First-principles data

With HSE06 on r2SCAN geometries, we obtain for a Ga atom (bonded to 4 O; 3.05 Å from the defect) at an O vacancy (charge 0; the missing O was bonded to 2 Ga and 1 Zn; nearest metals Ga at 1.7 Å, Zn at 1.9 Å, Ga at 2.9 Å, Ga at 3.0 Å and Ga at 3.6 Å) in non-crystalline Ga-Zn oxide of metal composition Ga:Zn = 1:1 (remark: such values missed their lab check; a learned potential made the glass; includes a lasting rearrangement of the glass) a nuclear quadrupole coupling constant C_Q of ⁷¹Ga of -19.5 MHz.

Calculations on a Ga atom (bonded to 4 O at 1.83 to 1.88 Å) (the lower in coupling of 2 such) in a-Ga₂O₃ (pristine, quenched model 5) with r²SCAN (remark: such values missed their lab check; a learned potential made the glass) yield a nuclear quadrupole coupling constant C_Q of ⁷¹Ga of 10.1 MHz and an electric field gradient asymmetry parameter of 0.79.

With r²SCAN, we obtain for a Ga atom (bonded to 4 O; 3.56 Å from the defect) at an O vacancy with one H 2.5 Å away (charge +1; as H on metal; the missing O was bonded to 3 Ga; the metals nearest to the vacant site are Ga at 1.8 Å, Ga at 2.2 Å, Ga at 2.3 Å, Zn at 2.8 Å and Ga at 3.1 Å) in amorphous multicomponent oxide with In, Ga and Zn cations in a mole ratio of 1:4:1 (remark: such values missed their lab check; a learned potential made the glass; the sign means little, as η is near 1) a nuclear quadrupole coupling constant C_Q of ⁷¹Ga of -14.3 MHz and an electric field gradient asymmetry parameter of 0.92.

Calculations on a Ga atom (bonded to 4 O; 2.89 Å from the defect) at an O vacancy (charge +2; the missing O was bonded to 3 Ga; nearest metals Ga at 1.7 Å, Ga at 2.4 Å, Ga at 2.7 Å, Ga at 2.9 Å and Ga at 3.2 Å) in non-crystalline Ga-Zn oxide of metal composition Ga:Zn = 5:1 with r²SCAN (remark: such values missed their lab check; a learned potential made the glass) yield a nuclear quadrupole coupling constant C_Q of ⁷¹Ga of 27.9 MHz and an electric field gradient asymmetry parameter of 0.45.

With r²SCAN, we obtain for a Ga atom (bonded to 5 O; 3.95 Å from the defect) at an O vacancy holding one H (charge +1; as H on metal; the missing O was bonded to 1 In and 2 Ga; nearest metals Ga at 1.6 Å, In at 2.3 Å, Ga at 2.7 Å, Ga at 2.9 Å and Ga at 3.2 Å) in non-crystalline In-Ga oxide of metal composition In:Ga = 1:5 (remark: such values missed their lab check; a learned potential made the glass; includes a lasting rearrangement of the glass; the sign means little, as η is near 1) a nuclear quadrupole coupling constant C_Q of ⁷¹Ga of -7.3 MHz and an electric field gradient asymmetry parameter of 0.91.

Calculations on a Ga atom (bonded to 5 O; 2.77 Å from the defect) (the higher in coupling of 2 such) at interstitial H (charge +1; as a hydroxyl; nearest metals Ga at 2.3 Å, In at 2.6 Å, Ga at 2.8 Å, Ga at 2.8 Å and Ga at 2.9 Å) in amorphous multicomponent oxide with In, Ga and Zn cations in a mole ratio of 1:2:1 with LAK on r2SCAN geometries (remark: such values missed their lab check; a learned potential made the glass) yield a nuclear quadrupole coupling constant C_Q of ⁷¹Ga of -20.3 MHz.

With r²SCAN, we obtain for a Ga atom (bonded to 5 O; 3.53 Å from the defect) at interstitial H (charge +1; as a hydroxyl; nearest metals Ga at 2.4 Å, In at 2.6 Å, Ga at 3.1 Å, Ga at 3.2 Å and In at 3.2 Å) in non-crystalline In-Ga oxide of metal composition In:Ga = 1:2 (remark: such values missed their lab check; a learned potential made the glass; includes a lasting rearrangement of the glass) a nuclear quadrupole coupling constant C_Q of ⁷¹Ga of -10.9 MHz and an electric field gradient asymmetry parameter of 0.28.

Calculations on a Ga atom (bonded to 4 O at 1.84 to 1.89 Å) in non-crystalline In-Ga oxide of metal composition In:Ga = 2:1 (pristine, quenched model 8) with r²SCAN (remark: such values missed their lab check; a learned potential made the glass) yield a nuclear quadrupole coupling constant C_Q of ⁷¹Ga of -13.9 MHz and an electric field gradient asymmetry parameter of 0.52.

Calculations on a Ga atom (bonded to 4 O; 2.26 Å from the defect) at interstitial H (charge +1; as a hydroxyl; nearest metals Ga at 2.3 Å, Zn at 2.3 Å, Zn at 2.7 Å, Ga at 2.8 Å and In at 3.0 Å) in a-InGaZnO₄ at a low density of 5.53 g/cm³ with LAK on r2SCAN geometries (remark: such values missed their lab check; a learned potential made the glass) yield a nuclear quadrupole coupling constant C_Q of ⁷¹Ga of 21.2 MHz.

With HSE06 on r2SCAN geometries, we obtain for a Ga atom (bonded to 4 O; to 5 O without the defect; 3.35 Å from the defect) at interstitial H (charge -1; as H on metal; nearest metals Zn at 1.7 Å, Zn at 1.7 Å, Ga at 2.9 Å, Zn at 3.1 Å and Ga at 3.4 Å) in amorphous multicomponent oxide with In, Ga and Zn cations in a mole ratio of 1:3:6 (remark: such values missed their lab check; a learned potential made the glass; usually not the lowest form at this charge; the sign means little, as η is near 1) a nuclear quadrupole coupling constant C_Q of ⁷¹Ga of -29.0 MHz.

Calculations on a Ga atom (bonded to 5 O; 2.56 Å from the defect) at interstitial H (charge -1; as H on metal; nearest metals Ga at 1.7 Å, In at 2.0 Å, Ga at 2.6 Å, In at 3.6 Å and Ga at 3.7 Å) in non-crystalline In-Ga oxide of metal composition In:Ga = 3:1 with HSE06 on r2SCAN geometries (remark: such values missed their lab check; a learned potential made the glass; usually not the lowest form at this charge) yield a nuclear quadrupole coupling constant C_Q of ⁷¹Ga of -27.8 MHz.

Calculations on a Ga atom (bonded to 4 O at 1.83 to 2.05 Å) in amorphous Ga-Zn oxide (Ga:Zn = 1:2) (defect-free, quenched sample 7) with HSE06 on r2SCAN geometries (remark: such values missed their lab check; a learned potential made the glass) yield a nuclear quadrupole coupling constant C_Q of ⁷¹Ga of 27.8 MHz.

With r²SCAN, we obtain for a Ga atom (bonded to 4 O at 1.83 to 1.87 Å) (the 3rd highest in coupling of 3 such) in non-crystalline Ga-Zn oxide of metal composition Ga:Zn = 2:1 (pristine, quenched model 6) (remark: such values missed their lab check; a learned potential made the glass) a nuclear quadrupole coupling constant C_Q of ⁷¹Ga of -11.7 MHz and an electric field gradient asymmetry parameter of 0.64.

Calculations on a Ga atom (bonded to 4 O; 2.02 Å from the defect) at an O vacancy (charge +2; the missing O was bonded to 1 Ga and 3 Zn; nearest metals Ga at 2.0 Å, Zn at 2.1 Å, Zn at 2.6 Å, Zn at 2.7 Å and Ga at 3.2 Å) in non-crystalline Ga-Zn oxide of metal composition Ga:Zn = 1:5 with r²SCAN (remark: such values missed their lab check; a learned potential made the glass) yield a nuclear quadrupole coupling constant C_Q of ⁷¹Ga of 28.3 MHz and an electric field gradient asymmetry parameter of 0.17.